Relaxed structures from a DFT study of Ru(CH3C(CH2)CH3)Cl(CO)3 adsorbed on Al/Ru-terminated RuAl(110)

They can include metastable forms and reference structures, such as a clean host or a free molecule. Learned potentials proposed many of the starting structures, and made any amorphous part.

A slab (Al56C7ClH8O3Ru57), relaxed in rev-vdW-DF2 with the first 56 atoms held:
132
Lattice="14.6617 0 0 -4.8872 12.0953 0 0 0 25" pbc="T T F"
Al 3.665 0 6
Al 10.996 0 6
Ru 1.222 0.864 6
Ru 8.553 0.864 6
Al 6.109 1.728 6
Al 13.44 1.728 6
Ru 3.665 2.592 6
Ru 10.996 2.592 6
Al 1.222 3.456 6
Al 8.553 3.456 6
Ru -1.222 4.32 6
Ru 6.109 4.32 6
Al 3.665 5.184 6
Al 10.996 5.184 6
Ru 1.222 6.048 6
Ru 8.553 6.048 6
Al -1.222 6.912 6
Al 6.109 6.912 6
Ru 3.665 7.776 6
Ru 10.996 7.776 6
Al 1.222 8.639 6
Al 8.553 8.639 6
Ru -1.222 9.503 6
Ru 6.109 9.503 6
Al -3.665 10.367 6
Al 3.665 10.367 6
Ru 1.222 11.231 6
Ru 8.553 11.231 6
Al 0 0 8.116
Al 7.331 0 8.116
Ru 4.887 0.864 8.116
Ru 12.218 0.864 8.116
Al 2.444 1.728 8.116
Al 9.774 1.728 8.116
Ru 0 2.592 8.116
Ru 7.331 2.592 8.116
Al 4.887 3.456 8.116
Al 12.218 3.456 8.116
Ru 2.444 4.32 8.116
Ru 9.774 4.32 8.116
Al 0 5.184 8.116
Al 7.331 5.184 8.116
Ru -2.444 6.048 8.116
Ru 4.887 6.048 8.116
Al 2.444 6.912 8.116
Al 9.774 6.912 8.116
Ru 0 7.776 8.116
Ru 7.331 7.776 8.116
Al -2.444 8.639 8.116
Al 4.887 8.639 8.116
Ru 2.444 9.503 8.116
Ru 9.774 9.503 8.116
Al 0 10.367 8.116
Al 7.331 10.367 8.116
Ru -2.444 11.231 8.116
Ru 4.887 11.231 8.116
Al 10.996 0.01 10.221
Ru 1.227 0.864 10.206
Ru 8.561 0.851 10.216
Al 6.112 1.727 10.2
Al 13.441 1.715 10.221
Ru 3.667 2.588 10.207
Ru 11.013 2.583 10.215
Al 8.554 3.447 10.199
Al 1.229 3.457 10.216
Ru -1.212 4.314 10.206
Ru 6.098 4.322 10.197
Al 3.662 5.183 10.223
Al 11.008 5.18 10.202
Ru 1.22 6.049 10.208
Ru 8.554 6.057 10.211
Al -1.224 6.91 10.208
Al 6.132 6.916 10.249
Ru 3.669 7.766 10.207
Ru 10.996 7.785 10.207
Al 1.24 8.641 10.23
Ru -1.22 9.498 10.21
Ru 6.102 9.508 10.232
Al -3.673 10.361 10.218
Al 3.656 10.366 10.227
Ru 1.223 11.216 10.212
Ru 8.552 11.231 10.202
Al -1.219 12.087 10.205
Al 8.556 8.633 10.251
Al 4.873 8.579 12.24
Al 7.359 10.357 12.219
Al 7.296 0.05 12.29
Ru 4.868 0.876 12.291
Al 2.436 1.725 12.339
Al 9.725 1.774 12.299
Ru 0.006 2.587 12.29
Ru 7.304 2.603 12.298
Al 4.875 3.47 12.344
Al 12.232 3.466 12.343
Ru 2.444 4.316 12.307
Ru 9.793 4.319 12.29
Al 7.377 5.139 12.254
Al 0.01 5.179 12.337
Ru -2.424 6.045 12.301
Al 2.474 6.903 12.325
Al 9.806 6.872 12.284
Ru 0.005 7.771 12.291
Al -2.446 8.641 12.34
Al -0.009 10.372 12.338
Ru -2.452 11.226 12.291
Al 9.767 12.078 12.319
Ru 12.183 0.853 12.385
Ru 4.96 6.047 12.373
Ru 2.482 9.545 12.414
Ru 9.749 9.452 12.391
Ru 4.857 11.298 12.501
Ru 7.271 7.75 12.667
C 4.042 9.93 13.921
C 6.433 11.631 13.865
H 5.263 5.935 14.171
C 6.148 6.731 14.292
Ru 5.967 9.627 14.427
Cl 8.513 8.981 14.463
O 2.959 9.901 14.543
O 11.739 0.462 14.574
H 6.977 6.095 14.655
H 3.536 7.469 14.959
C 5.682 7.636 15.411
C 4.228 7.415 15.811
C 5.563 10.345 16.133
H 4.124 6.405 16.256
H 7.635 7.632 16.445
C 6.569 7.468 16.648
H 3.891 8.146 16.559
H 6.464 6.434 17.028
O 5.276 10.781 17.161
H 6.264 8.143 17.459

A slab (Al56C7ClH8O3Ru57), relaxed in rev-vdW-DF2 with the first 56 atoms held:
132
Lattice="14.6617 0 0 -4.8872 12.0953 0 0 0 25" pbc="T T F"
Al 3.665 0 6
Al 10.996 0 6
Ru 1.222 0.864 6
Ru 8.553 0.864 6
Al 6.109 1.728 6
Al 13.44 1.728 6
Ru 3.665 2.592 6
Ru 10.996 2.592 6
Al 1.222 3.456 6
Al 8.553 3.456 6
Ru -1.222 4.32 6
Ru 6.109 4.32 6
Al 3.665 5.184 6
Al 10.996 5.184 6
Ru 1.222 6.048 6
Ru 8.553 6.048 6
Al -1.222 6.912 6
Al 6.109 6.912 6
Ru 3.665 7.776 6
Ru 10.996 7.776 6
Al 1.222 8.639 6
Al 8.553 8.639 6
Ru -1.222 9.503 6
Ru 6.109 9.503 6
Al -3.665 10.367 6
Al 3.665 10.367 6
Ru 1.222 11.231 6
Ru 8.553 11.231 6
Al 0 0 8.116
Al 7.331 0 8.116
Ru 4.887 0.864 8.116
Ru 12.218 0.864 8.116
Al 2.444 1.728 8.116
Al 9.774 1.728 8.116
Ru 0 2.592 8.116
Ru 7.331 2.592 8.116
Al 4.887 3.456 8.116
Al 12.218 3.456 8.116
Ru 2.444 4.32 8.116
Ru 9.774 4.32 8.116
Al 0 5.184 8.116
Al 7.331 5.184 8.116
Ru -2.444 6.048 8.116
Ru 4.887 6.048 8.116
Al 2.444 6.912 8.116
Al 9.774 6.912 8.116
Ru 0 7.776 8.116
Ru 7.331 7.776 8.116
Al -2.444 8.639 8.116
Al 4.887 8.639 8.116
Ru 2.444 9.503 8.116
Ru 9.774 9.503 8.116
Al 0 10.367 8.116
Al 7.331 10.367 8.116
Ru -2.444 11.231 8.116
Ru 4.887 11.231 8.116
Ru 1.221 0.872 10.213
Ru 8.55 0.856 10.21
Al 6.087 1.714 10.216
Al 13.438 1.725 10.209
Ru 3.662 2.598 10.227
Ru 11.01 2.596 10.196
Al 1.222 3.456 10.206
Al 8.557 3.465 10.215
Ru -1.221 4.322 10.208
Ru 6.112 4.294 10.234
Al 3.668 5.191 10.205
Al 10.987 5.177 10.241
Ru 1.215 6.048 10.209
Ru 8.562 6.042 10.218
Al -1.226 6.91 10.207
Al 6.115 6.907 10.201
Ru 3.666 7.771 10.218
Ru 11.003 7.776 10.214
Al 1.24 8.639 10.224
Al 8.559 8.639 10.203
Ru -1.215 9.495 10.209
Ru 6.107 9.512 10.218
Al 3.66 10.338 10.215
Al -3.658 10.373 10.213
Ru 1.217 11.221 10.22
Ru 8.562 11.245 10.214
Al -1.23 12.09 10.164
Al 6.128 12.091 10.246
Al 9.812 1.752 12.186
Al 2.419 12.035 12.246
Ru -0.025 2.594 12.288
Al 4.846 3.523 12.327
Al 12.187 3.488 12.323
Ru 2.419 4.354 12.3
Al -0.021 5.178 12.337
Al 7.277 5.207 12.305
Ru -2.439 6.078 12.305
Ru 4.869 6.086 12.304
Al 2.432 6.932 12.342
Ru -0.009 7.766 12.29
Ru 7.351 7.766 12.297
Al -2.431 8.686 12.348
Al 4.933 8.656 12.313
Ru 9.795 9.497 12.298
Al 0.021 10.35 12.343
Al 7.366 10.337 12.295
Ru -2.368 11.293 12.284
Ru 4.867 0.901 12.416
Ru 12.251 0.866 12.401
Al 2.403 1.78 12.361
Ru 9.703 4.287 12.411
Al 9.783 6.899 12.354
Ru 2.516 9.492 12.387
Ru 4.948 11.285 12.418
Al -4.846 12.079 12.35
Ru 7.321 2.564 12.469
C 6.121 1.493 13.809
C 10.452 0.343 13.954
C 8.749 2.844 13.959
Ru 8.564 0.861 14.386
O 11.567 0.552 14.481
O 9.211 3.84 14.544
Cl 2.599 10.548 14.585
O 6.387 1.375 15.004
H 10.405 1.807 16.223
C 9.357 1.57 16.409
H 4.663 10.327 16.467
H 6.034 11.481 16.451
H 8.704 2.416 16.634
C 8.971 0.294 16.788
C 5.063 11.254 16.906
H 2.289 11.224 17.164
H 6.95 0.893 17.328
C 7.654 0.068 17.479
H 5.224 11.051 17.979
H 2.968 12.07 18.561

A slab (Al56C7ClH8O3Ru57), relaxed in rev-vdW-DF2 with the first 56 atoms held:
132
Lattice="14.6617 0 0 -4.8872 12.0953 0 0 0 25" pbc="T T F"
Al 3.665 0 6
Al 10.996 0 6
Ru 1.222 0.864 6
Ru 8.553 0.864 6
Al 6.109 1.728 6
Al 13.44 1.728 6
Ru 3.665 2.592 6
Ru 10.996 2.592 6
Al 1.222 3.456 6
Al 8.553 3.456 6
Ru -1.222 4.32 6
Ru 6.109 4.32 6
Al 3.665 5.184 6
Al 10.996 5.184 6
Ru 1.222 6.048 6
Ru 8.553 6.048 6
Al -1.222 6.912 6
Al 6.109 6.912 6
Ru 3.665 7.776 6
Ru 10.996 7.776 6
Al 1.222 8.639 6
Al 8.553 8.639 6
Ru -1.222 9.503 6
Ru 6.109 9.503 6
Al -3.665 10.367 6
Al 3.665 10.367 6
Ru 1.222 11.231 6
Ru 8.553 11.231 6
Al 0 0 8.116
Al 7.331 0 8.116
Ru 4.887 0.864 8.116
Ru 12.218 0.864 8.116
Al 2.444 1.728 8.116
Al 9.774 1.728 8.116
Ru 0 2.592 8.116
Ru 7.331 2.592 8.116
Al 4.887 3.456 8.116
Al 12.218 3.456 8.116
Ru 2.444 4.32 8.116
Ru 9.774 4.32 8.116
Al 0 5.184 8.116
Al 7.331 5.184 8.116
Ru -2.444 6.048 8.116
Ru 4.887 6.048 8.116
Al 2.444 6.912 8.116
Al 9.774 6.912 8.116
Ru 0 7.776 8.116
Ru 7.331 7.776 8.116
Al -2.444 8.639 8.116
Al 4.887 8.639 8.116
Ru 2.444 9.503 8.116
Ru 9.774 9.503 8.116
Al 0 10.367 8.116
Al 7.331 10.367 8.116
Ru -2.444 11.231 8.116
Ru 4.887 11.231 8.116
Al 3.669 0.001 10.209
Ru 1.224 0.861 10.208
Ru 8.552 0.854 10.211
Al 6.098 1.73 10.202
Al 13.444 1.728 10.222
Ru 3.656 2.596 10.206
Ru 11.008 2.588 10.197
Al 1.215 3.454 10.216
Al 8.553 3.463 10.199
Ru -1.222 4.322 10.207
Ru 6.093 4.327 10.215
Al 3.665 5.196 10.221
Al 10.994 5.184 10.2
Ru 1.217 6.046 10.206
Ru 8.545 6.059 10.216
Al -1.224 6.919 10.205
Al 6.11 6.901 10.221
Ru 3.667 7.775 10.203
Ru 10.996 7.789 10.212
Al 1.23 8.646 10.218
Al 8.563 8.639 10.227
Ru -1.223 9.508 10.21
Ru 6.118 9.498 10.232
Al -3.682 10.365 10.23
Ru 1.223 11.221 10.207
Ru 8.55 11.24 10.207
Al 6.087 12.089 10.248
Al 3.663 10.373 10.251
Al 4.861 8.648 12.219
Al 7.347 10.427 12.241
Al 7.301 0.038 12.284
Al 14.632 0.007 12.325
Ru 4.869 0.866 12.301
Al 2.435 1.731 12.337
Al 9.729 1.771 12.254
Ru 0.001 2.595 12.307
Ru 7.313 2.591 12.29
Al 4.875 3.444 12.343
Al 12.231 3.441 12.343
Ru 2.439 4.322 12.29
Ru 9.802 4.307 12.298
Al 7.381 5.136 12.299
Al 0.009 5.186 12.339
Ru -2.423 6.034 12.291
Al 2.452 6.927 12.319
Al 9.811 6.86 12.29
Ru 0.01 7.78 12.291
Al -2.433 8.633 12.338
Al 0.004 10.365 12.34
Ru -2.447 11.234 12.291
Ru 12.146 0.864 12.372
Ru 4.924 6.057 12.385
Ru 9.738 9.461 12.414
Ru 2.471 9.553 12.392
Ru 7.362 7.707 12.501
Ru 4.95 11.255 12.668
C 5.787 7.375 13.865
C 8.179 9.073 13.92
H 11.845 0.976 14.17
C 10.964 0.177 14.293
Ru 6.254 9.379 14.428
O 9.261 9.1 14.543
Cl 3.707 10.028 14.465
O 5.368 6.449 14.574
H 10.131 0.809 14.656
H 8.691 11.53 14.952
C 6.545 11.37 15.411
C 8.002 11.588 15.806
C 6.66 8.66 16.133
H 12.996 0.504 16.247
H 4.596 11.37 16.449
H 8.339 10.859 16.555
C 5.662 11.537 16.65
H 10.653 0.476 17.03
O 6.948 8.223 17.161
H 5.97 10.862 17.461

A slab (Al56C7ClH8O3Ru57), relaxed in rev-vdW-DF2 with the first 56 atoms held:
132
Lattice="14.6617 0 0 -4.8872 12.0953 0 0 0 25" pbc="T T F"
Al 3.665 0 6
Al 10.996 0 6
Ru 1.222 0.864 6
Ru 8.553 0.864 6
Al 6.109 1.728 6
Al 13.44 1.728 6
Ru 3.665 2.592 6
Ru 10.996 2.592 6
Al 1.222 3.456 6
Al 8.553 3.456 6
Ru -1.222 4.32 6
Ru 6.109 4.32 6
Al 3.665 5.184 6
Al 10.996 5.184 6
Ru 1.222 6.048 6
Ru 8.553 6.048 6
Al -1.222 6.912 6
Al 6.109 6.912 6
Ru 3.665 7.776 6
Ru 10.996 7.776 6
Al 1.222 8.639 6
Al 8.553 8.639 6
Ru -1.222 9.503 6
Ru 6.109 9.503 6
Al -3.665 10.367 6
Al 3.665 10.367 6
Ru 1.222 11.231 6
Ru 8.553 11.231 6
Al 0 0 8.116
Al 7.331 0 8.116
Ru 4.887 0.864 8.116
Ru 12.218 0.864 8.116
Al 2.444 1.728 8.116
Al 9.774 1.728 8.116
Ru 0 2.592 8.116
Ru 7.331 2.592 8.116
Al 4.887 3.456 8.116
Al 12.218 3.456 8.116
Ru 2.444 4.32 8.116
Ru 9.774 4.32 8.116
Al 0 5.184 8.116
Al 7.331 5.184 8.116
Ru -2.444 6.048 8.116
Ru 4.887 6.048 8.116
Al 2.444 6.912 8.116
Al 9.774 6.912 8.116
Ru 0 7.776 8.116
Ru 7.331 7.776 8.116
Al -2.444 8.639 8.116
Al 4.887 8.639 8.116
Ru 2.444 9.503 8.116
Ru 9.774 9.503 8.116
Al 0 10.367 8.116
Al 7.331 10.367 8.116
Ru -2.444 11.231 8.116
Ru 4.887 11.231 8.116
Al 3.666 0.005 10.201
Al 11.002 0.013 10.242
Ru 1.216 0.873 10.219
Ru 8.547 0.865 10.208
Al 6.1 1.73 10.202
Al 13.441 1.718 10.223
Ru 3.663 2.606 10.215
Ru 10.985 2.589 10.2
Al 1.228 3.45 10.228
Al 8.554 3.461 10.207
Ru -1.219 4.317 10.221
Ru 6.108 4.321 10.209
Al 3.661 5.186 10.222
Al 10.973 5.186 10.242
Ru 1.228 6.046 10.209
Ru 8.542 6.04 10.208
Al -1.206 6.945 10.217
Al 6.105 6.914 10.207
Ru 3.664 7.785 10.204
Ru 11.004 7.768 10.217
Al 1.203 8.634 10.223
Al 8.551 8.645 10.2
Ru -1.22 9.512 10.225
Ru 6.106 9.508 10.208
Al -3.672 10.368 10.197
Al 3.671 10.374 10.211
Ru 1.228 11.23 10.211
Ru 8.539 11.24 10.221
Al 12.163 3.435 12.194
Al 0.005 5.258 12.237
Al 7.347 0 12.337
Ru 4.908 0.85 12.299
Al 2.483 1.655 12.298
Al 9.792 1.714 12.325
Ru 7.338 2.588 12.28
Al 4.908 3.447 12.339
Al 7.311 5.192 12.342
Ru 4.888 6.056 12.294
Al 2.448 6.905 12.313
Al 9.733 6.949 12.291
Ru 7.316 7.789 12.292
Al -2.472 8.628 12.324
Al 4.88 8.64 12.338
Ru 2.451 9.501 12.287
Ru 9.765 9.512 12.297
Al 0.019 10.355 12.345
Ru -2.418 11.191 12.295
Ru 4.887 11.222 12.309
Al -4.834 12.062 12.304
Ru 12.287 0.904 12.425
Ru 2.439 4.284 12.39
Ru 9.726 4.327 12.395
Ru 12.142 6.011 12.403
Ru -0.049 7.781 12.412
Al 7.327 10.375 12.352
Ru 0.07 2.55 12.514
C 13.119 2.325 13.923
C 0.916 3.834 13.873
C 11.52 4.989 13.993
Ru -1.185 4.268 14.282
O 10.408 4.748 14.479
O 12.725 1.332 14.569
O 1.906 4.013 14.586
Cl -0.09 6.746 14.631
H 11.87 2.235 16.447
H -0.36 2.702 16.412
C -0.582 3.772 16.359
H 10.692 3.579 16.472
C 12.765 4.219 16.554
H 0.261 4.436 16.568
H 11.55 6.018 16.669
C 11.663 3.233 16.847
H -1.36 6.315 16.858
C -2.172 5.611 17.07
H 11.576 3.15 17.946
H 12.369 5.55 18.166

A slab (Al56C7ClH8O3Ru57), relaxed in rev-vdW-DF2 with the first 56 atoms held:
132
Lattice="14.6617 0 0 -4.8872 12.0953 0 0 0 25" pbc="T T F"
Al 3.665 0 6
Al 10.996 0 6
Ru 1.222 0.864 6
Ru 8.553 0.864 6
Al 6.109 1.728 6
Al 13.44 1.728 6
Ru 3.665 2.592 6
Ru 10.996 2.592 6
Al 1.222 3.456 6
Al 8.553 3.456 6
Ru -1.222 4.32 6
Ru 6.109 4.32 6
Al 3.665 5.184 6
Al 10.996 5.184 6
Ru 1.222 6.048 6
Ru 8.553 6.048 6
Al -1.222 6.912 6
Al 6.109 6.912 6
Ru 3.665 7.776 6
Ru 10.996 7.776 6
Al 1.222 8.639 6
Al 8.553 8.639 6
Ru -1.222 9.503 6
Ru 6.109 9.503 6
Al -3.665 10.367 6
Al 3.665 10.367 6
Ru 1.222 11.231 6
Ru 8.553 11.231 6
Al 0 0 8.116
Al 7.331 0 8.116
Ru 4.887 0.864 8.116
Ru 12.218 0.864 8.116
Al 2.444 1.728 8.116
Al 9.774 1.728 8.116
Ru 0 2.592 8.116
Ru 7.331 2.592 8.116
Al 4.887 3.456 8.116
Al 12.218 3.456 8.116
Ru 2.444 4.32 8.116
Ru 9.774 4.32 8.116
Al 0 5.184 8.116
Al 7.331 5.184 8.116
Ru -2.444 6.048 8.116
Ru 4.887 6.048 8.116
Al 2.444 6.912 8.116
Al 9.774 6.912 8.116
Ru 0 7.776 8.116
Ru 7.331 7.776 8.116
Al -2.444 8.639 8.116
Al 4.887 8.639 8.116
Ru 2.444 9.503 8.116
Ru 9.774 9.503 8.116
Al 0 10.367 8.116
Al 7.331 10.367 8.116
Ru -2.444 11.231 8.116
Ru 4.887 11.231 8.116
Al 3.671 -0.001 10.212
Ru 1.225 0.861 10.226
Ru 8.546 0.861 10.197
Al 6.119 1.73 10.231
Al 13.448 1.723 10.249
Ru 3.667 2.581 10.21
Ru 10.995 2.6 10.209
Al 1.231 3.458 10.172
Al 8.537 3.459 10.223
Ru -1.216 4.334 10.2
Ru 6.108 4.304 10.217
Al 3.662 5.171 10.211
Al 10.988 5.198 10.223
Ru 1.22 6.05 10.206
Ru 8.556 6.035 10.222
Al -1.225 6.91 10.239
Al 6.108 6.909 10.203
Ru 3.662 7.772 10.213
Ru 11.009 7.768 10.213
Al 1.222 8.635 10.211
Al 8.553 8.638 10.203
Ru -1.214 9.502 10.204
Ru 6.1 9.502 10.206
Al -3.662 10.357 10.201
Al 3.675 10.371 10.219
Ru 1.224 11.227 10.208
Ru 8.554 11.252 10.225
Al 6.106 12.082 10.226
Al 9.758 1.696 12.194
Al 12.256 3.477 12.181
Ru 4.902 0.862 12.3
Al 4.853 3.468 12.345
Ru 2.374 4.269 12.288
Al -0.028 5.213 12.336
Al 7.286 5.234 12.299
Ru 4.858 6.057 12.295
Al 2.428 6.884 12.343
Al 9.711 6.946 12.301
Ru 0.012 7.793 12.309
Ru 7.297 7.795 12.305
Al -2.422 8.633 12.342
Ru 2.451 9.499 12.289
Ru 9.806 9.489 12.298
Al 7.39 10.334 12.279
Al 0.015 10.375 12.337
Ru -2.43 11.209 12.297
Al -4.858 12.056 12.324
Al 2.471 12.088 12.323
Al 2.471 1.694 12.361
Ru 0 2.579 12.423
Ru 7.361 2.625 12.412
Ru 12.154 6.035 12.4
Al 4.877 8.655 12.35
Ru 4.952 11.239 12.392
Ru 12.209 0.898 12.505
Ru 9.728 4.368 12.525
C 13.349 2.046 13.794
C 8.945 2.974 13.924
C 11.239 4.642 13.922
Ru 10.894 2.681 14.358
Cl 10.829 0.063 14.47
O 11.78 5.577 14.541
O 7.889 2.837 14.574
O 13.034 2.27 14.972
H 9.811 5.682 16.149
H 8.54 4.42 16.262
H 9.233 2.045 16.45
C 10.268 2.383 16.53
C 10.556 3.727 16.692
C 9.485 4.779 16.685
H 12.243 5.079 16.758
H 11.003 1.64 16.851
H 12.652 3.382 17.144
C 11.886 4.159 17.238
H 9.301 5.085 17.73
H 11.749 4.385 18.311
